Computed values

| Compound | Case | Theory | Remark | Result |
|---|---|---|---|---|
| elemental silicon-I | Ga at a substitutional site (Ga_Si), charge -1, no free-carrier scattering, 1e20 defects/cm³, 300 K, relaxation-time approximation | HSE06 (partly with r2SCAN force constants) + T-matrix and Boltzmann transport | the same calculation in r2SCAN missed its lab check on dopants that give free carriers | frequency below which phonons carry 50% of the heat 1.7 THz; phonon mean free path (MFP) at which cumulative κ reaches 50% of the total 1700 nm |
| bare Al(111) following bromine adsorption, 14.5 × 10¹⁴ cm⁻² Br added | removal of one surface atom as AlBr(g), 0.83 nm² cell | RPBE//r2SCAN+rVV10 | not checked against measurements; a rebuilt layer, which a real surface needn't reach; an upper bound | lowest removal energy found among the sites, with any ligands supplied by the surface 0.80 eV |
| Ga-Zn-O in the amorphous phase (Ga:Zn at. ratio 1:2) | O atom (bonded to 1 Ga and 3 Zn; 2.87 Å from the defect) at an O vacancy holding two H (charge +2; as one H on metal and a hydroxyl; the missing O was bonded to 1 Ga and 3 Zn; nearest metals Ga at 1.9 Å, Zn at 1.9 Å, Zn at 2.1 Å, Zn at 2.8 Å and Zn at 3.3 Å) | r2SCAN | not checked against measurements; a learned potential made the glass; without the cell's charged background, about 0.2 eV higher per unit of positive charge; with the core hole its sign may differ | initial-state O 1s core-level shift (CLS) from the mean O binding energy in the defect-free film -0.25 eV; ΔEB(O 1s, initial state) with respect to the same site in the defect-free cell -0.18 eV |
| gas-phase reaction BCl2(NEt2) → BCl2 + NEt2 | - | r2SCAN-D4//PBE0-D3(BJ) | not checked against measurements | bond dissociation energy at 298 K (as an enthalpy) 480.7 kJ/mol |
| α-cristobalite SiO2(101) with a single-silanol surface concentration of 4.9 × 10¹⁴ cm⁻² | reaction O-H* + GeMe4 → O-GeMe3* + CH4 (first ligand exchange), 1.63 nm² cell | r2SCAN+rVV10 | - | vibrational zero-point contribution to the energy barrier from the adsorbed state -0.02 eV; zero-point correction to ETS − E(separated reactants) -0.01 eV; zero-point energy correction to the adsorption energy before reaction 0.01 eV; vibrational zero-point energy of the separated products relative to the separated reactants -0.01 eV |
| aqueous cleavage of the Sn-O bond of Sn(OH)3-OSn(OH)2CH3 (a cluster model of a tin-oxo resist) by acid hydrolysis with H3O⁺ | 3 further explicit waters, etchant at 1 mol/L, hydrolysis | ωB97M-V/C-PCM//B3LYP-D4 | this method missed its lab check; includes the metal's uptake of water; the metal may hold too few waters; forms with a further bridge, which can be much lower, were left out | Gibbs free energy of association of the separated reactants into the reactant complex at 25 °C -58.0 kJ/mol; free energy barrier to Sn–O bond breaking measured from the isolated reactants at 25 °C 2.2 kJ/mol; Gibbs energy ΔG of the post-reactive complex relative to the reactants at infinite separation (25 °C) -25.3 kJ/mol |
| Cl(ads) on Rh(111) | - | rev-vdW-DF2 | - | ΔZPE_ads 0.03 eV; q_Bader(ads) -0.36 e; adsorbate-induced work function change, one adsorbate per 1.01 nm² -0.06 eV; top harmonic vibrational frequency of the adsorbed species 232 cm^-1 |
| reduced-density amorphous InGaZnO4 (ρ = 5.24 g cm⁻³) | In atom (bonded to 5 O; 3.39 Å from the defect) at interstitial H (charge -1; as H on metal; nearest metals In at 1.8 Å, In at 2.9 Å, Zn at 3.3 Å, In at 3.4 Å and Zn at 3.5 Å) | r2SCAN | such values missed their lab check, which had only other elements; a learned potential made the glass; usually not the lowest form at this charge | quadrupole coupling constant C_Q of ¹¹⁵In -168 MHz; EFG tensor asymmetry 0.70 |